First-principles data

The band of the antisymmetric C-H stretch of CH3 bonded to In (4 modes per cell) at the reacting site after the step Hf-O-H* + InMe3 → Hf-O-InMe2* + CH4 (earlier: HfCl4 binds at O-H and loses Cl as HCl, then H2O replaces the grafted group's Cl with OH, releasing HCl (three times)) on OH-terminated α-cristobalite SiO<sub>2</sub>(101) with 4.9 single Si-OH groups per nm² (supercell cross-section 1.6 nm²) was studied in r²SCAN+rVV10 (remark: such values missed their lab check in r2SCAN+rVV10; the product may have lower forms), where its harmonic wavenumber (intensity-weighted mean) equals 3128 cm-1, its anharmonic wavenumber (Morse estimate) equals 3000 cm-1 and its harmonic wavenumber with D in place of H equals 2316 cm-1.